First-principles data

| compound | space group | case | functional | result |
|---|---|---|---|---|
| KCaI3 (potassium calcium triiodide) | R3c, no. 161 | - | DFT-r2SCAN | calculated smallest valence-to-conduction band separation at the same k-point 4.69 eV |
| LuAgMgTe3 | P6_3mc, no. 186 | temperature: 600, bands: hse06, doping: 19 | Boltzmann transport at a constant relaxation time (r²SCAN's bands fitted to HSE06's, with spin-orbit coupling) | Seebeck coefficient at 600 K and a hole concentration of 10¹⁹ cm⁻³ in the constant relaxation time approximation 377 μV K⁻¹; hole conductivity effective mass at 600 K and a carrier concentration of 10¹⁹ cm⁻³ 0.64 m_0; p-type complexity factor Nv*K* at 600 K and p = 10¹⁹ cm⁻³ 1.8; maximum p-type power factor at 600 K (τ = 10 fs) 15.7 μW/(cm K²); (S²σ)_max for hole doping along the highest-PF axis (CRTA, τ = 10 fs, T = 600 K) 16.2 μW/(cm K²); p-type PF_best/PF_worst at 600 K and the optimal doping for the best axis 1.1 |
| LiAuAl2 | F-43m, no. 216 | - | DFT-r2SCAN | magnetic moment 0.00 Bohr magnetons per atom |
| NaLiTe | P4/nmm, no. 129 | - | DFT-r2SCAN | electron effective mass m* 0.44 m_0 |
| TiRuTe | F-43m, no. 216 | - | r²SCAN+rVV10 | rigidity modulus 60 GPa; Young's modulus 161 GPa |
| CaSi4C4 | R-3m, no. 166 | - | DFT-r2SCAN | ρ 3.18 g/cm³; crystal binding energy relative to isolated atoms 5.93 eV per atom |
| Ca5In6Al9 | R-3m | - | DFT-r2SCAN | formation energy -0.21 eV per atom |
| Cu4Ga5Al | P-3m1, no. 164 | - | DFT-r2SCAN | ρ 7.04 g/cm³; formation energy ΔEcp relative to the most competing phases 70 meV per atom; crystal binding energy relative to isolated atoms 3.40 eV per atom; N(EF) 0.33 per eV per atom |